First-principles data

With revTPSS, we obtain for VZrSe2Te2 (space group P2/m) (on the lattice of ZrHfSe2Te2) a net spin moment of 0.20 Bohr magnetons per atom.
With PBEsol+SOC, we obtain for Pt2MnMg (space group Pmmm) (at 1.5 GPa) a net spin moment of 0.00 Bohr magnetons per atom.
Calculations on RhAg2 (space group I4/mmm) with HSEsol yield a net spin moment of 0.36 Bohr magnetons per atom.
Calculations on Ba2ZrFeO6 (space group Fm-3m) with r2SCAN yield a net spin moment of 0.40 Bohr magnetons per atom.
With PBEsol, we obtain for CuCoMn3Zr (space group R3m) a net spin moment of 0.23 Bohr magnetons per atom.
Calculations on Ni2TaMg (space group Fm-3m) (on the lattice of MgTaRu2) with r2SCAN yield a net spin moment of 0.00 Bohr magnetons per atom.
With HSE06+D3(BJ), we obtain for VWS4 (space group Amm2) (remark: doubtful) a net spin moment of 0.17 Bohr magnetons per atom.
With LDA, we obtain for Cs2KMoBrF5 (space group I4mm) (+3% biaxial strain in the (001) plane, other dimensions held) a net spin moment of 0.30 Bohr magnetons per atom.